Calculated properties

## methylated amorphous SiO2 with 2.8 × 10¹⁴ Si-CH3/cm² and 1.4 × 10¹⁴ OH/cm² (SiOCH model), reaction C-H* + RuO4 → C-(RuO4·H)* at a full inhibitor layer of HCOOH (bound by HCOOH + OH* → CHO2* + H2O; 1.4 per nm²), lateral cell area: 1.45 nm²
r2SCAN+rVV10 results
remark: not checked against measurements; one patch of a glass that a learned potential made; the slab may have a lower form
E_TS relative to the separated reactants: 0.82 eV
E_TS − E_IS, with the adsorbed state as initial state (IS): 1.37 eV
shift of the transition-state energy by the inhibitor, inhibited less uninhibited surface, each at its best site: 0.03 eV
reaction energy before product desorption, relative to the separated reactants: -1.18 eV